DFT results

Compound & Space group & System & Method & Remark & Result & measured \\
\hline
BiSb3Te6 & Pm & freestanding sheet, 1 layer & LAK & - & ionization energy 4.97 eV & - \\
LiRh2Si2 & P4/mbm & substitutional antimony impurity at the silicon site, 1 in 12 & DFT-LDA & doubtful: it includes the strain energy of another functional's geometry & substitution energy 2.04 eV & - \\
CoFe & R-3m & (11-20) surface, 5.0 Å film & GGA-PBE & - & work function 3.38 eV & - \\
In2GaAl2AsSb4 & C2 & - & r²SCAN & - & formation energy -0.27 eV per atom & - \\
(10-10)-oriented SeSn3Te2 surface & P-3m1 & 15.1 Å film & HSE06@PBE & - & computed band gap 0.27 eV & - \\
ferroelectric LiTaO3 & R3c & neutral Li interstitial, 40-atom cell & r2SCAN+D3(BJ) & - & computed widest gap near the Fermi level 4.081 eV; computed gap between filled and empty levels 0.000 eV & undoped LiTaO3 (R3c): band gap 4.6 eV \\
(001)-oriented rock-salt yttrium monoselenide surface & - & 17.1 Å film & optB86b-vdW & - & work function 2.85 eV & - \\
AlN3Sc2 & P21/m & substitutional zinc impurity at the aluminum site, 1 in 4 & DFT-LDA & - & lattice constant a 4.376 Å; lattice constant b 4.359 Å; lattice constant c 6.779 Å; mean distance from the doped site to its 6 nearest neighbours 2.240 Å; change in volume per atom 1.095 % & - \\
MgCd2ZnS2O2 & Amm2 & - & r2SCAN+rVV10 & - & volume 18.7 Å³ per atom & - \\
alpha-Sn & Fd-3m & (110) surface, 9.2 Å film, hydrogen-capped & GGA-PBE & - & computed band gap 0.61 eV & bulk Sn (α, Fd-3m): band gap 0.0 eV (0 K) \\
(11-20)-oriented AlBaSi surface & P-6m2 & 10.7 Å film & SCAN & doubtful: it includes the strain energy of another functional's geometry & surface energy 0.88 J/m² & - \\
(010)-oriented AsGaIn2Sb2 surface & Imm2 & 13.3 Å film & GGA-PBEsol & - & work function 4.47 eV & - \\